Calculated properties

rhombohedral LiScO2 (space group R-3m) was studied in GGA-PBEsol, where its crystallographic density D_x equals 3.473 g/cm^3, its mean distance to the closest neighbouring atom equals 2.132 Å, its lattice parameter a equals 3.087 Å, its lattice parameter c equals 14.59 Å and its mean bond length between the Sc site and its 4 nearest neighbours equals 2.106 Å. NiAgAl6 (space group P-6m2) was studied in LAK, where its D(E) averaged from about 0.2 eV below to about 0.2 eV above E_F equals 0.477 states/eV per atom.